Simulation summary

HfO6Pb2Ti (space group No. 123) was studied in PBE+rVV10L (remark: doubtful), where its conduction-band effective mass equals 0.75 mₑ.